We ran HISS on Au substituting for Ga (Au_Ga) in GaAs (net spin 2 μB at charge 0 and 1 μB at charge -1) (remark: the spin is unsure; such values missed their lab check) and found that its Eem for electron capture at q = 0 (vertical, if radiative) is 1.09 eV, its E_abs for electron photoemission to the conduction band from q = -1 (vertical) is 1.36 eV, its vertical optical emission energy, defect to valence band, charge -1 before capture is 0.35 eV and its vertical optical ionization energy, hole to the valence band, initial charge state 0 is 0.63 eV.
We ran ωB97X-D3(BJ) on the product adduct Hf(N(CH3)2)3(OOH)···HN(CH3)2 of the gas-phase protolysis of Hf(N(CH3)2)4 by H2O2 (singlet) and found that its length of the Hf–N bond that is cleaved in the reaction is 2.47 Å, its Mayer bond order of the reaction's scissile Hf–N bond is 0.30, its length of the H–O bond that is cleaved in the reaction is 2.91 Å, its Mayer bond order of the reaction's scissile H–O bond is 0.00, its Hf–O separation for the bond created by the reaction is 2.08 Å and its Hf-O MBO (bond formed on reaction) is 1.10.
When a complex of N substituting for O and Ta substituting for Hf (N_O–Ta_Hf) in HfO2 [Pca2_1] (in its lowest form at each charge) is calculated with r2SCAN (remark: not checked against measurements), the charge-state transition level (0/-) referenced to the VBM is 4.32 eV, the ∂(ε(0/-1) − E_VBM)/∂P is 20 meV/GPa and the pressure coefficient of EC − ε(0/-1) is -9 meV/GPa.
When the reaction Hf(OH)4* → Hf vacancy + Hf(OH)4(g) at a top Hf atom (originally bonded to 6 F) on HfF4(100) (1.52 nm² cell) is calculated with r2SCAN+rVV10 (remark: not checked against measurements), the ΔE_des of the etch product is 4.67 eV.
We ran r2SCAN+rVV10 on a Ge adatom on Zn(0001) and found that its d(ad–Zn), shortest, most stable site is 2.50 Å, its elevation above the unadsorbed surface's outermost atom at the energetically lowest site is 1.93 Å, its Bader charge in the most favourable adsorption site is -0.19 e and its absolute Hirshfeld spin moment of the adatom at its most stable site is 0.00 Bohr magnetons.
We ran HSE06-D3(BJ)//r2SCAN+rVV10 on the reaction N-H* + Zr(OMe)4 → N-Zr(OMe)3* + MeOH (first ligand exchange) on β-phase Si3N4(0001) at coverages of 6.0 NH2 nm⁻² and 6.0 NH nm⁻² (1.50 nm² cell) (remark: not checked against measurements) and found that its adsorption energy E_ads of the reactant (negative = exothermic) is -1.20 eV, its E(separated products) − E(separated reactants) is 0.08 eV, its E_rxn at the preferred site among those considered (non-interacting reactants to non-interacting products) is -0.50 eV, its energy of the adsorbed products relative to the separated reactants, prior to desorption is -0.77 eV and its volatile by-product desorption energy is 0.85 eV.
When an N atom (bonded to 4 Ga at 1.93 to 1.97 Å; 3.2 Å from the defect's centre; 3.6 Å into the GaN from the interface at the N face (000-1) of GaN) at an N vacancy (charge +1; 3.6 Å into the GaN from the interface at the N face (000-1) of GaN) in a stack of Al0.25Ga0.75N coherently grown on (0001)-oriented GaN is calculated with r2SCAN ΔSCF on HSE06 geometries (remark: atoms' shifts narrowly missed their lab check; one small model of the interface; the alloy is an ordered stand-in), the N 1s BE shift vs. the same atom without the defect is 0.38 eV.
We ran r2SCAN+rVV10 on rev-vdW-DF2 geometries on an ordered monolayer of the phosphonic acid C2H7O3P (R-PO(OH)2 → RPO3H* + H*, R = ethyl, H* on a surface anion) on uncoated AlN(10-10) substrate (remark: not checked against measurements; a small difference, which magnifies errors; at one density or more, protons moved, so the layer isn't quite the equation's product) and found that its differential reaction energy per molecule from 2.59 to 3.24 molecules/nm² (negative = favorable) is -7.7 eV.